| Compound | Space group | Case | Functional | E_ads of CO (RPBE) [eV] |
|---|---|---|---|---|
| NaPt2Al | P4/mmm | (001) surface, slab: large | RPBE | -0.65 |